Q: What does r2SCAN0 give for BiNb2O10Ta (space group #8) (under 8 GPa pressure)?
A: The calculated band-gap energy is 3.59 eV.

Q: What does HSE give for AlCr4CuSe8 (space group #216) (-2% uniaxial strain parallel to [110])?
A: The calculated band-gap energy is 0.83 eV.

As measured, unstrained HgS (P3121) has a band gap of 2.0 eV (red form).
Q: What does SCAN0 give for cinnabar (HgS) (space group P3221) (+3% shear strain between [1-100] and [11-20])?
A: The calculated band-gap energy is 3.36 eV.

Task: estimate the optB88-vdW result for Mo3TaTi2 (space group #139).
Answer: calculated band-gap energy 0.00 eV

Q: What does mBEEF give for SOI2 (space group P21/c) (at 1 GPa)?
A: The calculated band-gap energy is 1.48 eV.

Q: What does HSE06+D3(BJ) give for Re3S4Se4Ti (space group #156)?
A: The calculated band-gap energy is 0.00 eV.

Task: estimate the HSE12 result for dipotassium trisulfide (space group #36) (+1.6% uniaxial strain parallel to [100]).
Answer: calculated band-gap energy 2.76 eV

Task: estimate the HSE result for CaMgSn2O6 (space group Pmn21).
Answer: calculated band-gap energy 4.01 eV

Q: What does r²SCAN give for ScTiPd (space group P-62m) (on the lattice of ScTiNi)?
A: The calculated band-gap energy is 0.00 eV.

Task: estimate the GGA-PBEsol result for Sc3IrZn2 (space group I4/mmm) (I4/mmm order with 67% unlike pairs).
Answer: calculated band-gap energy 0.00 eV

Task: estimate the HSE result for Ni2P2U (space group #139) (+2.25% strain along the [110] axis, no transverse cell relaxation).
Answer: calculated band-gap energy 0.00 eV

Q: What does HSE give for LiNaS4Sc2 (space group #156) ((0001)-plane biaxial strain: -3%)?
A: The calculated band-gap energy is 2.23 eV.

Task: estimate the LDA result for CdMgZr (space group #129).
Answer: calculated band-gap energy 0.00 eV

In the lab, SiSe2 (phase not stated) shows a band gap of 2.4 eV.
Q: What does GW (G0W0@r2SCAN) give for silicon(IV) selenide (space group #14)?
A: The calculated band-gap energy is 4.03 eV.

Task: estimate the HSE03 result for Co2CrGaO6 (space group R3) (+1.6% biaxial strain in the (0001) plane, other dimensions held).
Answer: calculated band-gap energy 2.50 eV

Task: estimate the HSE result for Au2Hg2Mg3Sb4 (space group #164).
Answer: calculated band-gap energy 0.00 eV